Calculated properties

The reaction aniline → NHPh* + H* (by N-H scission, opening one of the surface's Si-Si bonds) on (NH2 + H)/Si(100)-(2×1) (1 NH2 and 1 H per dimer, all NH2 on the same side of the row) (1.18 nm² periodic slab model) was studied in HSE06-D3(BJ)//r2SCAN+rVV10 (remark: r2SCAN+rVV10 missed its lab check on barriers; the saddle covers only part of the step), where its reaction barrier from the adsorbed state equals 1.19 eV and its transition-state energy relative to the separated reactants equals 0.45 eV. The reaction O-Hf(NEt2)3* → O-Hf(NEt2)(NEtCHMe)* + HNEt2 (hydrogen transfer between ligands; following O-H* + Hf(NEt2)4 → O-Hf(NEt2)3* + HNEt2; the grafted Hf is bonded to one O and one OH of the surface) on α-cristobalite SiO2(101) with 4.9 single silanols per nm² (1.63 nm² cell) was studied in HSE06-D3(BJ)//r2SCAN+rVV10 (remark: not checked against measurements), where its Ea equals 1.51 eV. The reaction SnH4(g) + H* → SnH3* + H2(g) (exchange with a surface group; the two bonds swap partners) at a surface Ge atom next to Ge on H-terminated Si(001)-(2×1) (2.36 nm² simulation cell) was studied in r2SCAN+rVV10 (remark: not checked against measurements), where its energy barrier measured from the adsorbed state equals 1.78 eV, its transition-state energy relative to the separated reactants equals 1.56 eV, its activation energy of the reverse reaction starting from the adsorbed products equals 2.25 eV and its energetic span of the reaction path, desorption included (largest rise from any state to a later one) equals 1.78 eV. Within HSE06-D3(BJ)//r2SCAN+rVV10, the reaction N-H* + RuCp2 → N-Ru(C5H5)* + CpH (RuCp2 = bis(cyclopentadienyl)ruthenium) on β-Si3N4(0001) with mixed OH/NH termination (6.0 and 6.0 groups per nm², respectively) (1.50 nm² periodic slab model) (remark: r2SCAN+rVV10 missed its lab check on barriers; a higher saddle may lie on the way; a lower path may exist; a structure isn't fully relaxed; the slab has a lower form) is found to have a reaction barrier from the adsorbed state of 2.84 eV and a transition-state energy relative to the separated reactants of 2.13 eV.